{"compound": "rhombohedral Ca3Pt8In", "space_group": "R3m, #160", "method": "r²SCAN+SOC", "near-Fermi-level density of states (DOS, window half-width ≈ 0.4 eV) [states/eV per atom]": 0.456}
{"compound": "O3-NaCoO2", "space_group": "R-3m", "system": "(11-20) surface, 5.8 Å film", "method": "PBEsol", "theoretical energy band gap [eV]": 0.00}
{"compound": "trigonal HgZn2S2Se(11-20)", "space_group": "P3m1, #156", "system": "4.0-Å-thick slab", "method": "PBEsol", "electron affinity χ [eV]": 3.86}
{"compound": "rhombohedral La3Y2(0001)", "space_group": "R-3m, #166", "system": "14.6-Å-thick slab", "method": "LDA", "near-Fermi-level density of states (DOS, window half-width ≈ 0.2 eV) [states/eV per atom]": 1.501}
{"compound": "monoclinic Fe2Ni5(110)", "space_group": "C2/c, #15", "system": "8.0-Å-thick slab", "method": "LDA", "near-Fermi-level density of states (DOS, window half-width ≈ 0.2 eV) [states/eV per atom]": 1.038, "spin polarization near E_F [%]": -64.20, "maximum atom-resolved spin moment [μ_B]": 2.905}
{"compound": "orthorhombic LaTaN2O", "space_group": "Pmc21, #26", "system": "substitutional Si on the N site (Si_N) (6-fold site), on 1 of 16 sublattice sites", "method": "r²SCAN+D3(BJ)", "total spin moment m_s of the cell [μ_B]": 1, "maximum atom-resolved spin moment [μ_B]": 0.201}
{"compound": "orthorhombic KNbO3 (potassium niobium oxide)", "space_group": "Amm2, #38", "system": "substitutional Ba on the K site (Ba_K), on 1 of 6 sublattice sites", "method": "LDA", "theoretical max. energy gap near E_F [eV]": 1.528, "theoretical energy gap between occupied and unoccupied states [eV]": 0.000}
{"compound": "full-Heusler Ba2AuSb(110)", "system": "5.7-Å-thick slab", "method": "PBEsol+D3", "IP [eV]": 2.96}
{"compound": "WIr3Co2", "space_group": "C2/m", "system": "(110) surface, 10.1 Å film", "method": "r2SCAN", "specific surface energy [J/m2]": 2.92}
{"compound": "L10 NiFe", "space_group": "P4/mmm", "system": "Ga substituting for Fe, 1 in 16", "method": "SevenNet-l3i5 (machine-learned potential)", "energy of substitution [eV]": -0.47}
{"compound": "orthorhombic LaIr2Al3", "space_group": "Cmcm, #63", "system": "neutral La on the Ir site (La_Ir), 24-atom simulation cell", "method": "PBEsol", "near-Fermi-level density of states (DOS, window half-width ≈ 0.4 eV) [states/eV per atom]": 0.434}
{"compound": "Sr4Au4BiSb", "space_group": "P4/m", "method": "r2SCAN", "near-Fermi-level density of states (DOS, window half-width ≈ 0.4 eV) [states/eV per atom]": 0.478, "mixing energy relative to Sr2Au2Bi and Sr2Au2Sb in the P4/mbm structure [meV/atom]": 1.994}
{"compound": "orthorhombic WCr(001)", "space_group": "Imma, #74", "system": "8.5-Å-thick slab", "method": "r2SCAN", "specific surface energy [J/m2]": 3.41}
{"compound": "InGa3Te10", "space_group": "Cm", "method": "r²SCAN+D3(BJ)", "electron effective mass [m_e]": 0.31}
{"compound": "monoclinic Cu5Sb", "space_group": "C2/m, #12", "system": "substitutional Bi on the Sb site (Bi_Sb), on 1 of 6 sublattice sites", "method": "PET-OMAD-S (machine-learned potential)", "energy of substitution [eV]": 0.63}
{"compound": "orthorhombic Ca2Ag5Zn5", "space_group": "Pmmm, #47", "system": "substitutional Sr on the Ca site (Sr_Ca) (next to 10 Ag and 8 Zn), on 1 of 4 sublattice sites", "method": "r2SCAN", "near-Fermi-level density of states (DOS, window half-width ≈ 0.4 eV) [states/eV per atom]": 0.410}
{"compound": "monoclinic In2GaSb3", "space_group": "P21, #4", "method": "M06", "remark": "doubtful: the run may have ended in a false, metastable or unconverged electronic or spin state", "theoretical max. energy gap near E_F [eV]": 0.345, "theoretical energy gap between occupied and unoccupied states [eV]": 0.345}
{"compound": "hexagonal MgIn2As2(0001)", "space_group": "P63/mmc, #194", "system": "8.6-Å-thick slab", "method": "LDA", "remark": "doubtful: it includes the strain energy of another functional's geometry", "specific surface energy [J/m2]": 0.86}
{"compound": "monoclinic ZrTi2MoN2", "space_group": "P2/m, #10", "system": "neutral Ti on the Mo site (Ti_Mo), 24 atoms per supercell, pure elements as reference", "method": "LDA", "remark": "doubtful: it includes the strain energy of another functional's geometry", "defect formation enthalpy ΔH_f [eV]": -1.28}
{"compound": "Y2Ge2O7", "space_group": "C2/m", "method": "r2SCAN", "enthalpy of formation [eV atom⁻¹]": -2.88}
{"compound": "trigonal InCdGaF6", "space_group": "P312, #149", "system": "substitutional O on the F site (O_F), on 1 of 18 sublattice sites", "method": "HSE06", "theoretical energy gap between occupied and unoccupied states [eV]": 1.587, "total spin moment m_s of the cell [μ_B]": 1}
{"compound": "tetragonal Ba3LaAg4(110)", "space_group": "P4/mmm, #123", "system": "11.1-Å-thick slab", "method": "HISS", "theoretical energy band gap [eV]": 0.00}
{"compound": "PdAg4Sn", "system": "(100) film, thickness ≈ 9 Å, indices referred to the ordered cell, Au substituted for the outermost Ag", "method": "PBEsol", "work function [eV]": 5.00}
{"compound": "tetragonal Ag8Sn(001)", "space_group": "I4/mmm, #139", "system": "8.1-Å-thick slab", "method": "HSE06", "theoretical energy band gap [eV]": 0.00}